monoclinic Ba₂BiAs₅ in #8 | LDA | density of states within about 0.4 eV of the Fermi energy: 0.184 states/eV per atom